compound & symmetry & theory & result \\
\hline
RaGdAgTe$_{3}$ & Cmcm, no. 63 & r2SCAN+rVV10 shifted to the HSE06 gap & refractive index at 589 nm (along a) 3.08; refractive index at 589 nm (along b) 3.15; refractive index at 589 nm (along c) 3.27 \\
C$_{16}$H$_{20}$Cu$_{2}$MgN$_{2}$O$_{22}$ & P$\bar{1}$, no. 2 & r2SCAN+rVV10 & volume 9.0 Å³ per atom \\
Ba$_{5}$Sr & Cm, no. 8 & r2SCAN & plasma frequency 1.36 eV; rms Fermi velocity 3.69 ×10⁵ m/s; resistivity times mean free path 102 ×10⁻¹⁶ Ω m²; lowest plasma frequency 1.04 eV; highest plasma frequency 1.83 eV; resistivity times mean free path along best axis 60.6 ×10⁻¹⁶ Ω m² \\
Sc$_{2}$Ti$_{2}$O$_{7}$ & C2/m, no. 12 & GW (G₀W₀@r2SCAN) & calculated least direct gap 6.08 eV; quasiparticle weight at valence top 0.75; quasiparticle weight at conduction bottom 0.75 \\
ZrCu5Al7 & Imm2 & r2SCAN & resistivity times mean free path along worst axis 27.0 ×10⁻¹⁶ Ω m² \\
Nb4MnSi3 & I4/mcm & r2SCAN & mean Bader basin volume (Nb) 14.7 Å³; mean Bader basin volume (Mn) 12.1 Å³; mean Bader basin volume (Si) 17.1 Å³ \\
Ti5Pd3 & P4/mmm & r2SCAN & elastic constant (C11) 235 GPa; elastic constant (C12) 75.3 GPa; elastic constant (C13) 138 GPa; elastic constant (C33) 196 GPa; elastic constant (C44) 80.0 GPa; elastic constant (C66) 45.2 GPa \\
Ti$_{4}$V$_{9}$ & R$\bar{3}$m, no. 166 & r2SCAN & formation energy 0.09 eV per atom \\
LaAg2Zn3 & Cmcm & r2SCAN & field gradient Vzz (La) -4.03 ×10²¹ V/m²; field gradient's asymmetry (La) 0.39; quadrupole coupling size (La) 20.1 MHz; highest NQR line (La) 4.24 MHz; field gradient Vzz (Ag) -3.56 ×10²¹ V/m²; field gradient's asymmetry (Ag) 0.54 \\
Cs2LaGdO4 & P-3m1 & r2SCAN shifted to the HSE06 gap & refractive index at long wavelengths 1.93; electronic permittivity 3.74; refractive index at 589 nm 1.97; birefringence at long wavelengths 0.055; birefringence at 589 nm 0.057; Abbe number 34 \\
NdV$_{2}$O$_{6}$(IO$_{3}$) & Pbcm, no. 57 & r2SCAN & nearest neighbours (V–O) 1.63 Å; nearest neighbours (I–O) 1.79 Å; nearest neighbours (Nd–O) 2.40 Å \\
Rb$_{2}$Cu$_{3}$F$_{8}$ & C2/m, no. 12 & r2SCAN+U & field gradient Vzz (Rb) -7.38 ×10²¹ V/m²; field gradient's asymmetry (Rb) 0.65; quadrupole coupling size (Rb) 23.8 MHz; highest NQR line (Rb) 12.7 MHz \\